First-principles data

Crystal & Space group & Method & Result \\
\hline
Cl$_4$Cs$_2$I$_2$Pt & No. 139 & HSE06, on r2SCAN+rVV10's cells & pressure coefficient of the HSE06 band gap -239.4 meV per GPa; V(dE_g/dV) from HSE06 3.92 eV \\
cesium barium antimonide CsBaSb & No. 62 & HSE06, on r2SCAN's cells & pressure coefficient of the HSE06 band gap 164.3 meV per GPa \\
lithium scandium oxide Li$_3$ScO$_3$ & No. 221 & HSE06, on r2SCAN's cells & pressure coefficient of the HSE06 band gap -8.5 meV per GPa; V(dE_g/dV) from HSE06 1.06 eV \\
lithium lutetium oxide Li$_3$LuO$_3$ & No. 221 & HSE06, on r2SCAN's cells & pressure coefficient of the HSE06 band gap -33.5 meV per GPa; V(dE_g/dV) from HSE06 3.80 eV \\
barium lutetium copper telluride BaLuCuTe$_3$ & No. 63 & HSE06, on r2SCAN+rVV10's cells & pressure coefficient of the HSE06 band gap -65.4 meV per GPa \\
K-Cd-Sn compound K$_2$CdSn & No. 63 & HSE06, on r2SCAN's cells & pressure coefficient of the HSE06 band gap -49.3 meV per GPa \\
AgAs$_2$LiS$_4$ & No. 1 & HSE06, on r2SCAN's cells & pressure coefficient of the HSE06 band gap -134.0 meV per GPa \\
Cs2InAlF6 & Fm-3m & HSE06, on r2SCAN's cells & pressure coefficient of the HSE06 band gap -61.2 meV per GPa; V(dE_g/dV) from HSE06 2.59 eV \\
Hg$_2$STe & No. 154 & HSE06, on r2SCAN+rVV10's cells & pressure coefficient of the HSE06 band gap -236.3 meV per GPa \\
BrLa$_2$S$_5$Sb & No. 62 & HSE06, on r2SCAN's cells & pressure coefficient of the HSE06 band gap 34.1 meV per GPa; V(dE_g/dV) from HSE06 -1.76 eV \\
sodium azide (NaN$_3$) & No. 166 & HSE06, on r2SCAN's cells & pressure coefficient of the HSE06 band gap -44.0 meV per GPa; V(dE_g/dV) from HSE06 1.13 eV \\
cesium silver bismuth iodide (Cs$_2$AgBiI$_6$) & No. 164 & HSE06, on r2SCAN+rVV10's cells & pressure coefficient of the HSE06 band gap -219.4 meV per GPa \\
calcium triphosphide (CaP$_3$) & No. 2 & HSE06, on r2SCAN's cells & pressure coefficient of the HSE06 band gap -75.2 meV per GPa \\
tetragonal CsAuI3 & I4/mmm & HSE06, on r2SCAN's cells & pressure coefficient of the HSE06 band gap -394.0 meV per GPa \\
sodium tetrafluoroaurate (NaAuF$_4$) & No. 140 & HSE06, on r2SCAN's cells & pressure coefficient of the HSE06 band gap -29.1 meV per GPa; V(dE_g/dV) from HSE06 1.14 eV \\
Na2S2O6 & P321 & HSE06, on r2SCAN's cells & pressure coefficient of the HSE06 band gap 95.6 meV per GPa; V(dE_g/dV) from HSE06 -2.91 eV \\
LiCuO & I4/mmm & HSE06, on r2SCAN's cells & pressure coefficient of the HSE06 band gap -30.5 meV per GPa \\
rubidium lithium indium bromide Rb$_2$LiInBr$_6$ & No. 225 & HSE06, on r2SCAN+rVV10's cells & pressure coefficient of the HSE06 band gap 41.8 meV per GPa \\
Cs2RbAs7 & P1 & HSE06, on r2SCAN's cells & pressure coefficient of the HSE06 band gap -110.5 meV per GPa \\
cesium sodium telluride Cs$_2$Na$_4$Te$_3$ & No. 139 & HSE06, on r2SCAN's cells & pressure coefficient of the HSE06 band gap 175.0 meV per GPa \\
K4MgZnSn2 & Pmma & HSE06, on r2SCAN's cells & pressure coefficient of the HSE06 band gap 12.6 meV per GPa \\
calcium indium telluride Ca$_4$In$_2$Te$_5$ & No. 166 & HSE06, on r2SCAN's cells & pressure coefficient of the HSE06 band gap -229.2 meV per GPa \\
indium protactinium fluoride InPaF$_6$ & No. 148 & HSE06, on r2SCAN's cells & pressure coefficient of the HSE06 band gap -342.8 meV per GPa; V(dE_g/dV) from HSE06 5.78 eV \\